Computed values

PET-OMat-S (machine-learned potential) predicts that the (100) surface of Mo2NiRu [I4/mmm, #139] (5.7 Å film) has a surface energy of 2.85 J m-2.

r2SCAN gives the (001) surface of LaRhGe2 [Cmcm] (8.7 Å film) a surface energy of 1.13 J m-2.